DFT results

With r²SCAN+rVV10, we obtain for a free-standing (101) film of 2 cation layers cut from tetragonal (P42/nmc) HfO2 (indexed on a 3.6 × 3.6 × 5.2 Å cell, with 4 × (O replaced by 2 F) on each face per 45 Å² cell) (remark: not checked against measurements; the film left that phase as it relaxed, and what it became depends on the search; the phase may yet survive in DFT) an ECoN in cation layer 1 from the surface (mean of both sides) of 6.0.
Calculations on the surface reaction CCHC_ads → CHC_ads + C<sub>ads</sub> over Ni(111) with harmonic transition-state theory on r²SCAN+rVV10//rev-vdW-DF2 (remark: the same calculation in rev-vdW-DF2 missed its lab check on barriers) yield a log10 of the forward rate constant in s⁻¹ at 200 °C of 1.1, a log10 of the forward rate constant in s⁻¹ at 300 °C of 3.3, a log10 of the forward rate constant in s⁻¹ at 400 °C of 4.8 and a log10 of the reverse rate constant in s⁻¹ at 300 °C, per site at unit coverages of 4.5.
Calculations on the gas-phase dissociative electron attachment e⁻ + MoSF2 → MoF2⁻ + S with B2GP-PLYP-D3(BJ)//ωB97X-D3(BJ) (remark: not checked against measurements; spin-contaminated; a ground state's spin is unsure) yield a thermochemical reaction threshold ΔE(0 K) of 3.32 eV.
Calculations on the band of the rock of CH2 bonded to C and three Ru (one mode per cell) at the reacting site before the step Et* + H* → C2H6 (earlier: C2H6 dissociates at a bond to H) on Ru(0001) with no preadsorbed species (computational cell 1.0 nm² in area) with r²SCAN+rVV10 (remark: not checked against measurements) yield an out-of-plane IR intensity per cell of 0.0 km/mol.
With HSE06-D3(BJ)//r²SCAN+rVV10, we obtain for the etch step (*Ge)2(*GeH)GeH + H2O(g) → (*Ge)(*GeH)GeH(OH) + *GeH (H2O breaking the Ge-Ge back bond) on Ge(100)-(2×1) passivated with one H per dimer atom (two per dimer) (periodic surface cell, 1.28 nm² in area) (remark: not checked against measurements) a ΔE<sub>ads</sub> before reaction (negative if bound) of -0.24 eV and a reaction energy relative to the separated reactants of 0.84 eV.
Calculations on the saddle point for the gas-phase ZrCl<sub>4</sub> + SiH<sub>2</sub>Cl<sub>2</sub> → ZrHCl<sub>3</sub> + SiHCl<sub>3</sub> ligand-exchange reaction (singlet-state reaction) with ωB97X-D3(BJ) yield a breaking zirconium–chlorine bond distance of 2.57 angstrom, a bond order (Mayer) of the Zr–Cl bond undergoing cleavage of 0.54, a breaking silicon–hydrogen bond distance of 1.58 angstrom, a bond order (Mayer) of the Si–H bond undergoing cleavage of 0.61, an incipient Zr–H bond distance of 2.03 angstrom and a Mayer bond order between the bond-forming Zr and H atoms of 0.31.
Calculations on substitutional Cl on the O site in amorphous In-Zn-O (In:Zn = 1:5) (in place of an O atom that was bonded to two Zn (2.00, 2.11 Å) and two In (2.15, 2.21 Å)) with r²SCAN (remark: a learned potential made the glass; not checked against measurements; one site in one model) yield a reaction energy E<sub>r</sub> for occupying the vacant O site from ½Cl<sub>2</sub> (charge state going from 0 to +1, electron chemical potential at the CBM, negative if downhill) of -2.62 eV and a reaction energy E<sub>r</sub> for occupying the vacant O site from ½Cl<sub>2</sub> (charge state going from +2 to +1, electron chemical potential at the CBM, negative if downhill) of -1.75 eV.
With r²SCAN+rVV10, we obtain for one CO molecule in densified non-crystalline SiO<sub>2</sub> (at rest in the deepest energy well of a single cell, centered 2.78 Å from the closest atom of the undisturbed matrix, with a closest contact of 2.68 Å between C and O) (remark: the glass is a bond-switching model) an ω<sub>harm</sub> of the guest (highest mode, fixed host) of 2180 cm-1, an ω<sub>harm</sub> of the guest (2nd highest mode, fixed host) of 270 cm-1, an ω<sub>harm</sub> of the guest (3rd highest mode, fixed host) of 170 cm-1, an ω<sub>harm</sub> of the guest (4th highest mode, fixed host) of 150 cm-1, an ω<sub>harm</sub> of the guest (5th highest mode, fixed host) of 130 cm-1 and an ω<sub>harm</sub> of the guest (6th highest mode, fixed host) of 90 cm-1.